We ran HSE06 on orthorhombic Cr2Te2BrI (No. 25) (spins antiparallel between neighbouring (010) planes) and found that its largest atomic spin magnetic moment is 3.274 μB.
When tetragonal Na2MnSnSe4 (No. 82) is calculated with TASK, the largest atomic spin magnetic moment is 4.465 μB.
When cubic Cs2KCrF6 (No. 225) is calculated with HSE06, the largest atomic spin magnetic moment is 2.862 μB.
When CoO (F-43m) (spins up-up-down-down) is calculated with r2SCAN, the largest atomic spin magnetic moment is 2.318 μB. Experimentally, CoO (rock salt, Fm-3m) has an ordered moment of 3.7 μB (for Co).